Formula; Symmetry; Case; Theory; Remark; Binding energy of interstitial helium to the vacancy excluding ZPE (positive for attraction) [eV]; E_b(He–vacancy) for interstitial He (positive = bound, incl. r²SCAN ZPE) [eV]
RhAl; Pm-3m; He trapped at a vacancy of Al, He next to 8 Rh and 6 Al; PBEsol on rescaled r2SCAN geometries; not checked against measurements; 3.73; 3.77